First-principles data

formula	system	theory	result
gaseous InH2Et⁻	doublet, anion of: ethyldihydridoindium	ωB97X-D3(BJ)	zero-point energy 2.014 eV
gaseous BFBr2⁻	doublet, anion of: dibromofluoroborane	ωB97X-D3(BJ)	zero-point energy 0.176 eV
gaseous SiH3(NC4H8)	name: (pyrrolidino)silane	ωB97X-D3(BJ)	zero-point energy 3.965 eV
gaseous WF2Cl4⁺	doublet, cation of: tetrachlorodifluorotungsten	ωB97X-D3(BJ)	zero-point energy 0.290 eV; lowest harmonic wavenumber 68 cm-1; highest harmonic wavenumber 744 cm-1
gaseous SnMe2(vinyl)⁺	singlet, cation of: dimethyl(vinyl)tin	ωB97X-D3(BJ)	zero-point energy 3.124 eV
gaseous Mn(EtCp)⁻	sextet, anion of: (ethylcyclopentadienyl)manganese	ωB97X-D3(BJ)	zero-point energy 3.787 eV
gaseous SiClBr2I⁺	doublet, cation of: dibromochloroiodosilane	ωB97X-D3(BJ)	zero-point energy 0.152 eV; lowest harmonic wavenumber 76 cm-1; highest harmonic wavenumber 674 cm-1
gaseous MoCpH2⁺	triplet, rearranged, cation of: (cyclopentadienyl)dihydridomolybdenum	ωB97X-D3(BJ)	zero-point energy 2.829 eV
gaseous ZrCl2(OEt)⁻	singlet, anion of: dichloro(ethoxo)zirconium	ωB97X-D3(BJ)	zero-point energy 1.950 eV
gaseous SiCl3(dmae)⁻	doublet, anion of: trichloro(2-dimethylaminoethoxy)silane	ωB97X-D3(BJ)	zero-point energy 4.082 eV
gaseous Hf(SMe)4⁺	doublet, cation of: tetrakis(methanethiolato)hafnium	ωB97X-D3(BJ)	zero-point energy 4.278 eV
gaseous In(hmds)⁺	doublet, cation of: (bis(trimethylsilyl)amido)indium	ωB97X-D3(BJ)	zero-point energy 6.221 eV
gaseous Zr(NH2)3	name: triamidozirconium	ωB97X-D3(BJ)	zero-point energy 1.975 eV
gaseous ZrCpH⁺	doublet, cation of: (cyclopentadienyl)hydridozirconium	ωB97X-D3(BJ)	zero-point energy 2.469 eV
gaseous Pt(OH)⁺	triplet, cation of: hydroxoplatinum	ωB97X-D3(BJ)	zero-point energy 0.328 eV
gaseous SiF3(acac)	name: (acetylacetonato)trifluorosilane	ωB97X-D3(BJ)	zero-point energy 3.392 eV